tetragonal MgZr2Au [P4mm, #99] was studied in MS-B86bl, where its density of states within about 0.2 eV of the Fermi level equals 0.449 states/eV per atom and its mean Fermi velocity equals 4.563 10⁵ m/s. CuAl2-type In2Cu [I4/mcm] was studied in HSE, where its density of states within about 0.2 eV of the Fermi level equals 0.318 states/eV per atom. Within WC, hexagonal ZrTaAlC [P-6m2, #187] is found to have a density of states within about 0.2 eV of the Fermi level of 0.379 states/eV per atom. Within HSE12, tetragonal BaPt2Al2 [I4/mmm, #139] (on the lattice of BaPt2Zn2) is found to have a density of states within about 0.2 eV of the Fermi level of 0.429 states/eV per atom. Within GGA-PBEsol, monoclinic ZnInCd3 [Cm, #8] is found to have a density of states within about 0.2 eV of the Fermi level of 0.368 states/eV per atom. monoclinic NbIn [P2_1/m, #11] was studied in BLYP, where its density of states within about 0.2 eV of the Fermi level equals 0.434 states/eV per atom and its mean Fermi velocity equals 3.839 10⁵ m/s. orthorhombic TaMoPt2Al4 [Pmmm, #47] was studied in GGA-PBEsol, where its density of states within about 0.2 eV of the Fermi level equals 0.590 states/eV per atom, its shear modulus (Hill average) equals 63.88 GPa, its Young's modulus (Hill average) equals 171.5 GPa, its Poisson's ratio (Hill average) equals 0.342, its longitudinal speed of sound in a polycrystal equals 4.994 km/s and its transverse speed of sound in a polycrystal equals 2.446 km/s. cubic Ta [Pm-3n, #223] was studied in HSE, where its density of states within about 0.2 eV of the Fermi level equals 0.345 states/eV per atom. trigonal V2SiMoC4 [P3m1, #156] (-0.5% biaxial strain in the (0001) plane) was studied in GGA-PBEsol, where its density of states within about 0.2 eV of the Fermi level equals 0.522 states/eV per atom, its energy relative to the unstrained cell equals 0.501 meV/atom and its mean in-plane stress, positive in tension equals -1.281 GPa. MnIn [P4/mmm] was studied in TM, where its density of states within about 0.2 eV of the Fermi level equals 0.608 states/eV per atom, its mean Fermi velocity equals 4.480 10⁵ m/s, its spin polarisation near the Fermi level equals -19.86 % and its largest spin moment on one atom equals 2.948 μB. cubic Nb2WMo [Fm-3m, #225] was studied in GGA-PBEsol, where its density of states within about 0.2 eV of the Fermi level equals 0.574 states/eV per atom, its mean Fermi velocity equals 8.309 10⁵ m/s, its shear modulus (Hill average) equals 89.76 GPa, its Young's modulus (Hill average) equals 239.7 GPa, its elastic constant C11 equals 405.9 GPa and its elastic constant C12 equals 160.2 GPa. rhombohedral PbCrF6 [R-3m, #166] was studied in LDA, where its density of states within about 0.2 eV of the Fermi level equals 0.801 states/eV per atom, its spin polarisation near the Fermi level equals 100 % and its largest spin moment on one atom equals 1.870 μB.